Computed values

When the 30 In atoms in non-crystalline In–Ga–Zn oxide with [In]:[Ga]:[Zn] = 5:1:6 (defect-free, quenched sample 4) is calculated with HSE06 on r2SCAN geometries (remark: such values missed their lab check, which had only other elements; a learned potential made the glass), the absolute indium-115 quadrupolar coupling C_Q averaged over all indium atoms is 193 MHz, the ⟨abs(C_Q)⟩ of ¹¹⁵In over the 3 sites with 4 In–O bonds each is 213 MHz, the ⟨abs(C_Q)⟩ of ¹¹⁵In over the 12 sites with 5 In–O bonds each is 194 MHz and the ⟨abs(C_Q)⟩ of ¹¹⁵In over the 15 sites with 6 In–O bonds each is 189 MHz. We ran r²SCAN on the 36 In atoms in non-crystalline In-Ga oxide of metal composition In:Ga = 1:1 (defect-free, quenched sample 2) (remark: such values missed their lab check, which had only other elements; a learned potential made the glass) and found that its absolute indium-115 quadrupolar coupling C_Q averaged over all indium atoms is 219 MHz, its ⟨abs(C_Q)⟩ of ¹¹⁵In over the 13 sites with 5 In–O bonds each is 219 MHz and its ⟨abs(C_Q)⟩ of ¹¹⁵In over the 23 sites with 6 In–O bonds each is 219 MHz. When the 24 In atoms in InGaZnO4 in the amorphous state (defect-free, quenched sample 8) is calculated with LAK on r2SCAN geometries (remark: such values missed their lab check, which had only other elements; a learned potential made the glass), the absolute indium-115 quadrupolar coupling C_Q averaged over all indium atoms is 226 MHz, the ⟨abs(C_Q)⟩ of ¹¹⁵In over the 8 sites with 5 In–O bonds each is 271 MHz and the ⟨abs(C_Q)⟩ of ¹¹⁵In over the 15 sites with 6 In–O bonds each is 195 MHz. When the 7 In atoms in non-crystalline In–Ga–Zn oxide with [In]:[Ga]:[Zn] = 1:3:6 (defect-free, quenched sample 3) is calculated with r²SCAN (remark: such values missed their lab check, which had only other elements; a learned potential made the glass), the absolute indium-115 quadrupolar coupling C_Q averaged over all indium atoms is 239 MHz and the ⟨abs(C_Q)⟩ of ¹¹⁵In over the 5 sites with 5 In–O bonds each is 239 MHz. We ran r²SCAN on the 18 In atoms in amorphous In-Zn oxide (In:Zn = 1:3) (defect-free, quenched sample 2) (remark: such values missed their lab check, which had only other elements; a learned potential made the glass) and found that its absolute indium-115 quadrupolar coupling C_Q averaged over all indium atoms is 191 MHz, its ⟨abs(C_Q)⟩ of ¹¹⁵In over the 10 sites with 5 In–O bonds each is 213 MHz and its ⟨abs(C_Q)⟩ of ¹¹⁵In over the 8 sites with 6 In–O bonds each is 163 MHz. We ran HSE06 on r2SCAN geometries on the 48 In atoms in amorphous In-Ga oxide (In:Ga = 2:1) (defect-free, quenched sample 1) (remark: such values missed their lab check, which had only other elements; a learned potential made the glass) and found that its absolute indium-115 quadrupolar coupling C_Q averaged over all indium atoms is 207 MHz, its ⟨abs(C_Q)⟩ of ¹¹⁵In over the 18 sites with 5 In–O bonds each is 220 MHz and its ⟨abs(C_Q)⟩ of ¹¹⁵In over the 27 sites with 6 In–O bonds each is 197 MHz. We ran LAK on r2SCAN geometries on the 48 In atoms in amorphous In-Zn oxide (In:Zn = 2:1) (defect-free, quenched sample 1) (remark: such values missed their lab check, which had only other elements; a learned potential made the glass) and found that its absolute indium-115 quadrupolar coupling C_Q averaged over all indium atoms is 219 MHz, its ⟨abs(C_Q)⟩ of ¹¹⁵In over the 3 sites with 4 In–O bonds each is 270 MHz, its ⟨abs(C_Q)⟩ of ¹¹⁵In over the 19 sites with 5 In–O bonds each is 243 MHz and its ⟨abs(C_Q)⟩ of ¹¹⁵In over the 26 sites with 6 In–O bonds each is 196 MHz. When the 60 In atoms in non-crystalline In-Zn oxide of metal composition In:Zn = 5:1 (defect-free, quenched sample 2) is calculated with r²SCAN (remark: such values missed their lab check, which had only other elements; a learned potential made the glass), the absolute indium-115 quadrupolar coupling C_Q averaged over all indium atoms is 199 MHz, the ⟨abs(C_Q)⟩ of ¹¹⁵In over the 31 sites with 5 In–O bonds each is 208 MHz and the ⟨abs(C_Q)⟩ of ¹¹⁵In over the 28 sites with 6 In–O bonds each is 192 MHz. When the 12 In atoms in non-crystalline In–Ga–Zn oxide with [In]:[Ga]:[Zn] = 1:3:2 (defect-free, quenched sample 5) is calculated with HSE06 on r2SCAN geometries (remark: such values missed their lab check, which had only other elements; a learned potential made the glass), the absolute indium-115 quadrupolar coupling C_Q averaged over all indium atoms is 206 MHz, the ⟨abs(C_Q)⟩ of ¹¹⁵In over the 7 sites with 5 In–O bonds each is 227 MHz and the ⟨abs(C_Q)⟩ of ¹¹⁵In over the 5 sites with 6 In–O bonds each is 176 MHz. When the 12 In atoms in non-crystalline In–Ga–Zn oxide with [In]:[Ga]:[Zn] = 1:1:4 (defect-free, quenched sample 4) is calculated with LAK on r2SCAN geometries (remark: such values missed their lab check, which had only other elements; a learned potential made the glass), the absolute indium-115 quadrupolar coupling C_Q averaged over all indium atoms is 200 MHz, the ⟨abs(C_Q)⟩ of ¹¹⁵In over the 5 sites with 5 In–O bonds each is 222 MHz and the ⟨abs(C_Q)⟩ of ¹¹⁵In over the 7 sites with 6 In–O bonds each is 185 MHz. When non-crystalline In–Ga–Zn oxide with [In]:[Ga]:[Zn] = 4:2:3 (defect-free) is calculated with r2SCAN with semicore states (remark: such values missed their lab check, which had only other elements; a learned potential made the glass), the mean absolute C_Q(¹¹⁵In), avg. of 6 quenched samples is 216 MHz, the lower end of the range of mean ¹¹⁵In C_Q magnitudes across 6 quenched samples is 200 MHz, the maximum over 6 quenched structures of the average absolute quadrupolar coupling C_Q for ¹¹⁵In is 226 MHz and the scatter (1σ) of the mean size of the quadrupole coupling C_Q of ¹¹⁵In (over 6 quenched samples) is 9 MHz. We ran r²SCAN on the 36 In atoms in amorphous In-Ga-Zn oxide (In:Ga:Zn = 2:1:1) (defect-free, quenched sample 7) (remark: such values missed their lab check, which had only other elements; a learned potential made the glass) and found that its absolute indium-115 quadrupolar coupling C_Q averaged over all indium atoms is 184 MHz, its ⟨abs(C_Q)⟩ of ¹¹⁵In over the 3 sites with 4 In–O bonds each is 271 MHz, its ⟨abs(C_Q)⟩ of ¹¹⁵In over the 17 sites with 5 In–O bonds each is 172 MHz and its ⟨abs(C_Q)⟩ of ¹¹⁵In over the 16 sites with 6 In–O bonds each is 182 MHz. We ran HSE06 on r2SCAN geometries on the 60 In atoms in non-crystalline In–Ga–Zn oxide with [In]:[Ga]:[Zn] = 10:1:1 (defect-free, quenched sample 4) (remark: such values missed their lab check, which had only other elements; a learned potential made the glass) and found that its absolute indium-115 quadrupolar coupling C_Q averaged over all indium atoms is 212 MHz, its ⟨abs(C_Q)⟩ of ¹¹⁵In over the 28 sites with 5 In–O bonds each is 229 MHz and its ⟨abs(C_Q)⟩ of ¹¹⁵In over the 29 sites with 6 In–O bonds each is 196 MHz. We ran LAK on r2SCAN geometries on the 18 In atoms in non-crystalline In–Ga–Zn oxide with [In]:[Ga]:[Zn] = 1:1:2 (defect-free, quenched sample 6) (remark: such values missed their lab check, which had only other elements; a learned potential made the glass) and found that its absolute indium-115 quadrupolar coupling C_Q averaged over all indium atoms is 198 MHz, its ⟨abs(C_Q)⟩ of ¹¹⁵In over the 8 sites with 5 In–O bonds each is 219 MHz and its ⟨abs(C_Q)⟩ of ¹¹⁵In over the 10 sites with 6 In–O bonds each is 181 MHz. We ran LAK on r2SCAN geometries on the 36 In atoms in non-crystalline In-Zn oxide of metal composition In:Zn = 1:1 (defect-free, quenched sample 3) (remark: such values missed their lab check, which had only other elements; a learned potential made the glass) and found that its absolute indium-115 quadrupolar coupling C_Q averaged over all indium atoms is 195 MHz, its ⟨abs(C_Q)⟩ of ¹¹⁵In over the 15 sites with 5 In–O bonds each is 219 MHz and its ⟨abs(C_Q)⟩ of ¹¹⁵In over the 21 sites with 6 In–O bonds each is 178 MHz. We ran r²SCAN on the 36 In atoms in amorphous In-Ga-Zn oxide (In:Ga:Zn = 3:1:2) (defect-free, quenched sample 7) (remark: such values missed their lab check, which had only other elements; a learned potential made the glass) and found that its absolute indium-115 quadrupolar coupling C_Q averaged over all indium atoms is 216 MHz, its ⟨abs(C_Q)⟩ of ¹¹⁵In over the 13 sites with 5 In–O bonds each is 220 MHz and its ⟨abs(C_Q)⟩ of ¹¹⁵In over the 22 sites with 6 In–O bonds each is 212 MHz. We ran r2SCAN with semicore states on the 24 In atoms in amorphous In-Ga oxide (In:Ga = 1:2) (defect-free, quenched sample 1) (remark: such values missed their lab check, which had only other elements; a learned potential made the glass) and found that its absolute indium-115 quadrupolar coupling C_Q averaged over all indium atoms is 251 MHz, its ⟨abs(C_Q)⟩ of ¹¹⁵In over the 10 sites with 5 In–O bonds each is 267 MHz and its ⟨abs(C_Q)⟩ of ¹¹⁵In over the 11 sites with 6 In–O bonds each is 241 MHz. When the 12 In atoms in non-crystalline In-Ga oxide of metal composition In:Ga = 1:5 (defect-free, quenched sample 1) is calculated with r2SCAN with semicore states (remark: such values missed their lab check, which had only other elements; a learned potential made the glass), the absolute indium-115 quadrupolar coupling C_Q averaged over all indium atoms is 262 MHz, the ⟨abs(C_Q)⟩ of ¹¹⁵In over the 6 sites with 5 In–O bonds each is 284 MHz and the ⟨abs(C_Q)⟩ of ¹¹⁵In over the 6 sites with 6 In–O bonds each is 240 MHz. We ran HSE06 on r2SCAN geometries on the 24 In atoms in non-crystalline In–Ga–Zn oxide with [In]:[Ga]:[Zn] = 2:1:3 (defect-free, quenched sample 2) (remark: such values missed their lab check, which had only other elements; a learned potential made the glass) and found that its absolute indium-115 quadrupolar coupling C_Q averaged over all indium atoms is 239 MHz, its ⟨abs(C_Q)⟩ of ¹¹⁵In over the 15 sites with 5 In–O bonds each is 244 MHz and its ⟨abs(C_Q)⟩ of ¹¹⁵In over the 8 sites with 6 In–O bonds each is 228 MHz. When the 18 In atoms in non-crystalline In–Ga–Zn oxide with [In]:[Ga]:[Zn] = 1:2:1 (defect-free, quenched sample 1) is calculated with LAK on r2SCAN geometries (remark: such values missed their lab check, which had only other elements; a learned potential made the glass), the absolute indium-115 quadrupolar coupling C_Q averaged over all indium atoms is 193 MHz, the ⟨abs(C_Q)⟩ of ¹¹⁵In over the 10 sites with 5 In–O bonds each is 214 MHz and the ⟨abs(C_Q)⟩ of ¹¹⁵In over the 8 sites with 6 In–O bonds each is 167 MHz. We ran HSE06 on r2SCAN geometries on the 28 In atoms in non-crystalline In–Ga–Zn oxide with [In]:[Ga]:[Zn] = 2:2:1 (defect-free, quenched sample 8) (remark: such values missed their lab check, which had only other elements; a learned potential made the glass) and found that its absolute indium-115 quadrupolar coupling C_Q averaged over all indium atoms is 213 MHz, its ⟨abs(C_Q)⟩ of ¹¹⁵In over the 10 sites with 5 In–O bonds each is 210 MHz and its ⟨abs(C_Q)⟩ of ¹¹⁵In over the 17 sites with 6 In–O bonds each is 205 MHz. When the 42 In atoms in non-crystalline In–Ga–Zn oxide with [In]:[Ga]:[Zn] = 3:1:1 (defect-free, quenched sample 4) is calculated with r²SCAN (remark: such values missed their lab check, which had only other elements; a learned potential made the glass), the absolute indium-115 quadrupolar coupling C_Q averaged over all indium atoms is 207 MHz, the ⟨abs(C_Q)⟩ of ¹¹⁵In over the 20 sites with 5 In–O bonds each is 214 MHz and the ⟨abs(C_Q)⟩ of ¹¹⁵In over the 22 sites with 6 In–O bonds each is 201 MHz. When the 48 In atoms in amorphous In-Ga-Zn oxide (In:Ga:Zn = 4:1:1) (defect-free, quenched sample 2) is calculated with r2SCAN with semicore states (remark: such values missed their lab check, which had only other elements; a learned potential made the glass), the absolute indium-115 quadrupolar coupling C_Q averaged over all indium atoms is 211 MHz, the ⟨abs(C_Q)⟩ of ¹¹⁵In over the 24 sites with 5 In–O bonds each is 216 MHz and the ⟨abs(C_Q)⟩ of ¹¹⁵In over the 23 sites with 6 In–O bonds each is 210 MHz. We ran r²SCAN on the 24 In atoms in amorphous In-Zn oxide (In:Zn = 1:2) (defect-free, quenched sample 2) (remark: such values missed their lab check, which had only other elements; a learned potential made the glass) and found that its absolute indium-115 quadrupolar coupling C_Q averaged over all indium atoms is 177 MHz, its ⟨abs(C_Q)⟩ of ¹¹⁵In over the 10 sites with 5 In–O bonds each is 176 MHz and its ⟨abs(C_Q)⟩ of ¹¹⁵In over the 12 sites with 6 In–O bonds each is 173 MHz.